crystal  space group  system  theory  dNN(Au–S) at q = +1 [Å]  dNN(Au–Zn) at q = -1 [Å]
Zn4SeS3  P-43m  interstitial Au, an ordered alloy  DD-RSH-CAM  2.27  2.42